Computed values

compound	space group	method	formation energy [eV/atom]
Nb2Ni3Si	P4332	r2SCAN	-0.49
TaPd₂	No. 71	r2SCAN	-0.46
Mn₄Al₅Bi	No. 129	r2SCAN	-0.23
NbWTe₄	No. 8	r2SCAN+rVV10	-0.31
Cs₂MgSiS₄	No. 13	HSE06	-1.34
CsNb₁₄V₉Mo₂Cr₁₂Si₆Te₂	No. 187	r2SCAN	-0.22
Pb₁₅PdZr₄Ti₁₂O₄₈	No. 8	r2SCANh	-2.56
Tl2Ta4O11	C2/c	HSE06	-2.56
Hf₃Au₂C₂	No. 166	r2SCAN	-0.85
ThFeP	No. 194	r2SCAN	-0.89
RuSi₁₅C₁₆	No. 156	r2SCANh	-0.19
Mg₂Zn	No. 72	r2SCAN	-0.08
Ac₃Ru₄Ge₁₃	No. 223	r2SCAN	-0.35
LaInS₃	No. 62	r2SCAN	-1.63
MgSi₄C₃N₂	No. 119	r2SCAN+rVV10	-0.69
Pb₂YTaO₆	No. 15	r2SCAN	-2.60
Y₆Al₂N	No. 225	r2SCAN	-0.62
Cu2ZnSiTe4	Pc	HSE06	-0.31
Na2Zr6C5	P-3m1	r2SCAN+rVV10	-0.74
KGaZrSe₄	No. 12	HSE06	-1.21
SrMnSiO₅	No. 2	r2SCAN	-2.76
Y₂HfO₅	No. 2	r2SCAN	-3.84
NaLi₂Sc₄W₃Mo₂Co₂	No. 123	PBEsol	-0.07
Ni₄GaGe₃	No. 6	PBEsol	-0.37